Calculated properties

When interstitial In in zinc-blende InP (F-43m) (charge +1, atom: P with 5 In at 2.57 to 2.70 Å, 2.7 Å from the defect) is calculated with r²SCAN, the ground-state Bader charge of P is -0.85 e and the shift in the QTAIM atomic charge of P from its value in the defect-free crystal is -0.03 e.

When P on Si's site next to Zr on Si's site in α-quartz SiO2 (P3221) (charge +1, atom: P with 4 O at 1.51 to 1.54 Å, part of the defect) is calculated with r²SCAN, the ground-state Bader charge of P is 3.81 e.

We ran r²SCAN on the Vac<sub>Ge</sub>–P<sub>Ge</sub> complex in diamond-cubic germanium (#227) (at the measured lattice, charge -1, atom: P with 3 Ge at 2.38 Å, part of the defect) (remark: the ground state's spin is unsure) and found that its ground-state Bader charge of P is -0.53 e.

When P on N's site at the intrinsic stacking fault on (111) in GaN (F-43m) (charge 0) is calculated with r²SCAN, the Bader charge on P at the site closest to the fault plane is -1.11 e, the nearest-neighbour distance of P at the site closest to the fault plane is 2.199 Å, the Q<sub>Bader</sub>(P), far from the fault is -1.09 e, the P nearest-neighbour distance far from the fault plane is 2.198 Å and the relaxation volume far from the fault is 14.4 Å3.